Computed values

- Au5Ga2Sn2 [P-1]: GGA-PBEsol θD from elastic constants 169.6 K
- hexagonal GST-147, palladium substitutional on germanium (Pd_Ge), 1 in 4: r2SCAN+rVV10 lattice parameter a 4.248 Å, c 23.91 Å, average bond length at the dopant site (6 nearest neighbors) 2.853 Å, atomic volume change ΔΩ/Ω0 -1.915 %
- ordered Sb2Se0.5Te2.5 [P2/m]: r2SCAN+D4 cell volume per atom 32 Å3/atom
- LaCuO3 [R-3c], cadmium substitutional on copper (Cd_Cu), 12.5% Cd: HSE (remark: doubtful: this method may have relaxed the cell to another structure than the given one) mean density of states in a window of roughly ±0.4 eV centred on EF 0.112 states/eV per atom